First-principles data

One impact of a neutral 25 eV Ar atom on fluorinated monoclinic HfO2(-111), with 18.3 F per nm², after adding 6.1 HF per nm² (incident along the normal, on a line that passes 1.12 Å from H 2.2 Å below the top and 0.58 Å from O 2.9 Å below the top, slab at 0 K, depths below the host's highest atom, negative above it) was studied in r2SCAN molecular dynamics (remark: one trajectory, not a mean), where its depth of the impinging particle after 1.2 fs of simulation time equals -3.50 angstrom, its depth of the impinging particle after 7.1 fs of simulation time equals -2.85 angstrom, its depth of the impinging particle after 13 fs of simulation time equals -2.20 angstrom, its depth of the impinging particle after 18.9 fs of simulation time equals -1.55 angstrom, its depth of the impinging particle after 24.9 fs of simulation time equals -0.90 angstrom and its depth of the impinging particle after 30.8 fs of simulation time equals -0.25 angstrom.

One impact of a neutral 25 eV Kr atom on (2×1)-reconstructed silicon (100) surface with one hydrogen atom bonded to each dimer atom (incident along the normal, on a line that passes 1.92 Å from Si 1.2 Å below the top and 0.14 Å from Si 2.5 Å below the top, slab at 0 K, at the moment of the greatest force on the projectile) was studied in r2SCAN molecular dynamics (remark: the slab is thin for this impact; one trajectory, not a mean), where its projectile depth below the topmost host atom (negative if above) equals 0.89 angstrom.

Within r2SCAN molecular dynamics, one impact of a neutral 25 eV Ar atom on α-quartz SiO2(0001) hydroxylated with 9.7 geminal silanols per nm² (incident along the normal, on a line that passes 1.53 Å from O at the top and 1.77 Å from H 0.1 Å below the top, slab at 0 K, depths below the host's highest atom, negative above it) (remark: one trajectory, not a mean) is found to have a depth of the impinging particle after 1.2 fs of simulation time of -2.97 angstrom, a depth of the impinging particle after 7.1 fs of simulation time of -2.32 angstrom, a depth of the impinging particle after 13 fs of simulation time of -1.68 angstrom, a depth of the impinging particle after 19 fs of simulation time of -1.05 angstrom, a depth of the impinging particle after 25.3 fs of simulation time of -0.44 angstrom and a depth of the impinging particle after 32.4 fs of simulation time of 0.09 angstrom.